DFT results

With spin-polarised G0W0 from r2SCAN+U, we obtain for MgMo2O4 [Fd-3m] (start: r²SCAN+U) an E(lowest empty d) − E_CBM (G0W0, r2SCAN+U starting point) of 0.00 eV.